Calculated properties

compound, case, theory, remark, "log10 of the reaction probability per collision from the gas (300 °C, if the layer doesn't block it)"
surface reaction HCOOH_ads → HCOO_ads + H_ads on Mo(110) with 10.7 × 10¹⁴ cm⁻² of preadsorbed F, supercell area of 1.12 nm², harmonic transition-state theory on optB88-vdW//rev-vdW-DF2, "the same calculation in rev-vdW-DF2 missed its lab check on clean surfaces' barriers; the layer has a lower arrangement that the search missed; the barrier may be too high, as the path starts above the reactants' lowest state; any barrier to entering the layer is left out", 0.0
reaction Cu(hfac)2* → Cu(hfac)* + hfac* on Al-terminated θ-CuAl2(001) precovered with 3.8 CH3 per nm², "1.83 nm² cell, hfac: hexafluoroacetylacetonate", harmonic transition-state theory on r2SCAN+rVV10//rev-vdW-DF2, "the same calculation in rev-vdW-DF2 missed its lab check on clean surfaces' barriers; the saddle has no imaginary mode on a rigid slab; the surface itself rearranges; the search may have missed a lower arrangement of the layer; may be too fast, as any rise to the separated fragments isn't counted", 0.0
the reaction C2H2* → CHC* + H* on Rh(111) precovered with 4.0 CH3C per nm², 1.01 nm² cell, harmonic transition-state theory on rev-vdW-DF2, this method missed its lab check on clean surfaces' barriers; any barrier to entering the layer is left out, 0.0
N₂H₄* decomposition to NH₂NH* and H* on the (0001) face of ruthenium carrying 1.9 acetylacetonate groups per square nanometer, "1.59 nm² cell, acac: acetylacetonate", harmonic transition-state theory on optB88-vdW//rev-vdW-DF2, "the same calculation in rev-vdW-DF2 missed its lab check on clean surfaces' barriers; the barrier may be far too high, as the path may not begin at the reactant's lowest pose; any barrier to entering the layer is left out", 0.0